crystal; space group; functional; direct absorption onset at α = 1 μm⁻¹ [eV]; theoretical absorption onset energy minus bandgap [eV]; direct absorption onset at α = 10 μm⁻¹ [eV]; direct optical absorption coefficient α at λ = 589 nm [per μm]; maximum theoretical PV efficiency for a 0.5-micrometer-thick absorber (direct absorption only) [%]
C12H10Cl2N4Zn; C2/c; r2SCAN+rVV10 shifted to the HSE06 gap; 4.48; 0.09; 4.51; 0.00; 0.0
NaTlPbCl6; P-31c; r2SCAN+rVV10 shifted to the HSE06 gap; 3.15; 0.07; 3.16; 0.00; 2.2
Rb3FrI4; Cmmm; r2SCAN shifted to the HSE06 gap + SOC; 4.49; 0.04; 5.39; 0.00; 0.0
C14H12MnNO3; P-1; r2SCAN+rVV10 shifted to the HSE06 gap; 3.88; 0.00; 3.88; 0.00; 0.1
Cs2Na3TlO4; P21/c; r2SCAN shifted to the HSE06 gap; 2.97; 0.04; 3.46; 0.00; 4.9
YLaRb2S4; P2/m; r2SCAN+rVV10 shifted to the HSE06 gap; 3.60; 0.29; 3.86; 0.00; 0.9
C4H7CuNO5; P2_1/c; r2SCAN+rVV10 shifted to the HSE06 gap; 4.46; 0.43; 5.75; 0.00; 0.0
Fe6Ba2O11; Pnnm; r2SCAN+U shifted to the HSE06 gap; 3.48; 0.29; 4.07; 0.00; 1.9